Task: estimate the GGA-PBEsol result for PtK<sub>2</sub>C<sub>2</sub> (P-3m1).
Answer: atomic volume 23 Å3/atom